Simulation summary

Task: estimate the r²SCAN result for a (11-20)-oriented IrCu surface (space group R-3m) (8.0 Å film).
Answer: E_surf 2.5 J/m^2

Q: What does PET-OMat-S (machine-learned potential) give for a (100)-oriented ZrWTe8 surface (space group P422) (6.5 Å film)?
A: The E_surf is 0.1 J/m^2.

Q: What does r²SCAN give for a (10-10)-oriented surface of manganese bismuthide (MnBi) (space group P63/mmc) (11.0 Å film) (remark: doubtful: it includes the strain energy of another functional's geometry)?
A: The E_surf is 0.6 J/m^2.

Task: estimate the GGA-PBE result for a (110)-oriented chalcopyrite CGSe surface (3.9 Å film) (remark: doubtful: it includes the strain energy of another functional's geometry).
Answer: E_surf 0.2 J/m^2

Task: estimate the LDA result for the (001) surface of rock-salt TiN (space group Fm-3m) (14.6 Å film).
Answer: E_surf 1.7 J/m^2

Q: What does LDA give for a (100)-oriented PtNiSi2 surface (space group Pmn21) (5.2 Å film)?
A: The E_surf is 2.1 J/m^2.

Q: What does GGA-PBE give for the (010) surface of Ti2PtNiSi2 (space group P21/m) (5.6 Å film) (remark: doubtful: it includes the strain energy of another functional's geometry)?
A: The E_surf is 2.3 J/m^2.

Task: estimate the GGA-PBEsol result for a (11-20)-oriented NiFe surface (space group R-3m) (7.4 Å film).
Answer: E_surf 2.6 J/m^2

Task: estimate the PET-OMat-S (machine-learned potential) result for the (110) surface of Fe3Co2Ni (space group P4/mmm) (6.1 Å film).
Answer: E_surf 2.1 J/m^2

Q: What does PET-OMat-S (machine-learned potential) give for a (111)-oriented γ′-Ni3Ga surface (4.1 Å film)?
A: The E_surf is 1.6 J/m^2.

Task: estimate the GGA-PBEsol result for a (11-20)-oriented Li2TaNbO6 surface (space group R-3) (7.7 Å film).
Answer: E_surf 1.2 J/m^2

Experimentally, SiO2 (quartz, P3121) has a mean surface energy of 0.78 J/m² (powder).
Q: What does r²SCAN give for the (0001) surface of alpha-quartz SiO2 (space group P3121) (12.7 Å film) (remark: doubtful: it includes the strain energy of another functional's geometry)?
A: The E_surf is 2.6 J/m^2.

Q: What does GGA-PBE give for the (100) surface of Mg2Zn3O5 (space group C2/m) (13.6 Å film)?
A: The E_surf is 0.9 J/m^2.

Task: estimate the r²SCAN result for a (11-20)-oriented Al2PSb surface (space group P3m1) (10.2 Å film).
Answer: E_surf 0.6 J/m^2

Q: What does GGA-PBEsol give for the (100) surface of Hf3C2N (space group C2/m) (20.5 Å film)?
A: The E_surf is 1.8 J/m^2.

Q: What does GGA-PBE give for a (010)-oriented InGa2N3 surface (space group Cm) (15.0 Å film)?
A: The E_surf is 1.4 J/m^2.